DFT results

a-InZnO (In:Zn = 5:1), O atom (bonded to 4 In; 3.38 Å from the defect) (the lower in coupling of 2 such) at interstitial H (charge +1; as a hydroxyl; nearest metals Zn at 2.4 Å, In at 2.6 Å, In at 2.7 Å, In at 3.0 Å and In at 3.1 Å) by LAK on r2SCAN geometries (remark: such values missed their lab check; a learned potential made the glass) => quadrupole coupling C_Q of ¹⁷O -2.39 MHz
reaction Ni(CH2CHCH2)(Cp)* → Ni(CH2CHCH2)* + (Cp)* on Al-terminated Ni2Al3(10-11) by harmonic transition-state theory on optB88-vdW//rev-vdW-DF2 (remark: the same calculation in rev-vdW-DF2 missed its lab check on barriers; DFT didn't follow the whole path) => log10 of the forward rate constant in s⁻¹ (200 °C) 7.7, log10 of the forward rate constant in s⁻¹ (300 °C) 8.5, log10 of the forward rate constant in s⁻¹ (400 °C) 9.1, log10 of the backward rate constant in s⁻¹ (300 °C, per site at unit coverages) -16.4, log10 of the reaction probability per collision from the gas (300 °C) 0.0
*CH$_{3}$CH$_{2}$OH → *CH$_{3}$CHOH + *H on CH$_{2}$CHCH$_{2}$*-precovered Ir(111), 2.9 CH$_{2}$CHCH$_{2}$* nm⁻², 1.03 nm² cell by RPBE//rev-vdW-DF2 (remark: not checked against measurements) => reaction energy (each species adsorbed separately) 0.58 eV
4H-SiC, O dopant on a C site complexed with an Al dopant on a Si site, 4H polytype, charge 0, spin 1/2, on the hexagonal site of C and the quasi-cubic site of Si, about C1 symmetry, nucleus: Si with 3 C at 1.85 to 1.86 Å, with the most spin by DD-PBE0 on HSE06 geometries => net spin on the atom (in its Voronoi cell) 0.431 electrons